compound, symmetry, case, theory, remark, density of states N(E) averaged over approximately E_F ± 0.2 eV [states/eV per atom]
rock-salt TiN, Fm-3m, "(110) surface, 6.0 Å film", DFT-PBEsol, "doubtful: the k-mesh, or the interpolation on it, may be too coarse", 0.543
rock-salt germanium carbide, -, "(001)-oriented surface, 10.8-Å-thick slab", DFT-r2SCAN, -, 0.302
WNb, "Cmmm, #65", "(010)-oriented surface, 11.2-Å-thick slab", DFT-r2SCAN, -, 0.776
HfSrTe6, "Amm2, #38", -, PBE+D3(BJ), -, 0.374